Calculated properties

Crystal, Symmetry, System, Functional, Remark, Result, experiment
Ca₂MgPAs, Cmc2₁, "neutral As_P center, 30-atom supercell, elemental reference states", MACE-MPA-0 (machine-learned potential), -, formation energy E_f 0.00 eV, -
Ti₄CuGaN₂, P6̄m2, "neutral Cuᵢ center, 32-atom supercell, elemental reference states", PBEsol, -, formation energy E_f -0.29 eV, -
ordered Ge₀.₆Si₀.₄, I4₁/amd, "(0 0 1) face, H-passivated thin film, t = 13.9 Å", HSE06, -, electron affinity 3.42 eV, -
α-Co, P6₃/mmc, "(0001) face, 13.9 Å thick layer", LDA (VWN), doubtful: it includes the strain energy of another functional's geometry, surface energy per unit area 2.77 J/m^2, "Co (β (HCP), P63/mmc): mean surface energy 2.1 J/m²"
BaFe₄Sb₁₂, Im3̄, "neutral V_Sb center, 34-atom supercell, elemental reference states", HSE06, doubtful: it includes the strain energy of another functional's geometry, formation energy E_f 0.98 eV, -
RhCo₃Ni₂Al₆, C2/m, "(0 0 1) face, 12.2 Å thick layer", PBEsol, -, calculated bandgap energy 0.00 eV, -
CuGaAl, P4/nmm, "neutral Cu-on-Al antisite, 24-atom cell", r²SCAN, -, average outward movement of the atoms coordinating the defect site 0.024 Å; maximum host-atom displacement 0.055 Å, -
CoPdSb₂, P3̄m1, "(101̄0) face, 6.8 Å thick layer", HISS, -, E_vac − EF 4.72 eV, -